{"formula": "Hf3As2S3", "sg": "#189", "case": "(10-10) face, t_film = 12.3 Å", "xc": "GGA-PBEsol", "remark": "doubtful", "N(E) within ~0.2 eV of EF [states/eV per atom]": 0.134}
{"formula": "alpha-tin", "case": "(110) face, hydrogen-terminated film, 18.8 Å thick", "xc": "LDA", "remark": "doubtful", "N(E) within ~0.2 eV of EF [states/eV per atom]": 0.029}
{"formula": "D019 Ti3In", "sg": "#194", "case": "(0001) face, t_film = 9.5 Å", "xc": "LDA", "N(E) within ~0.2 eV of EF [states/eV per atom]": 1.692}
{"formula": "Li2AuGa", "sg": "#216", "xc": "r²SCAN+SOC", "N(E) within ~0.2 eV of EF [states/eV per atom]": 0.283, "average Fermi velocity [10⁵ m/s]": 10.48}